Computed values

When the Ta_Hf defect in O66.67Hf16.67Si16.67 glass (averaged over sites) is calculated with HSE06 hybrid DFT (remark: this method missed its lab check; a learned potential made the glass), the E_vert(0→+1) referenced to the valence band maximum is 3.03 eV, the vertical defect level below E_c, charge state 0 to +1 is 2.91 eV, the E_vert(-1→0) referenced to the valence band maximum is 3.29 eV and the vertical defect level below E_c, charge state -1 to 0 is 2.65 eV.